First-principles data

Compound	Space group	Case	Theory	Calculated E_g (direct) [eV]
AuPSn2O6	Pmm2	-	PBE0@PBE	2.307
SnSiC2	P3m1	on the lattice of PbSiC2	GW (G0W0@PBE)	2.216